Computed values

HfZr4O10 (R-3m) by PBEsol => formation energy from the elements -3.48 eV atom⁻¹
LiAgSn2 (P-3m1) by MACE-MPA-0 (machine-learned potential) => formation energy from the elements -0.10 eV atom⁻¹
OsRu3As8 (C2/m) by PBE (remark: doubtful: it includes the strain energy of another functional's geometry) => formation energy from the elements -0.31 eV atom⁻¹
Li4Ti5Ni3O16 (Cm) by PBE+U => formation energy from the elements -2.65 eV atom⁻¹